Within DFT (PBE), an isolated sheet of niobium diselenide (-1.2% in-plane biaxial strain) (remark: without LO-TO splitting) is found to have a highest Γ-point phonon frequency of 294 cm^-1. Fe6Al2C (space group P4/mmm) was studied in MACE-MPA-0 (machine-learned potential) (remark: without LO-TO splitting), where its highest Γ-point phonon frequency equals 599 cm^-1.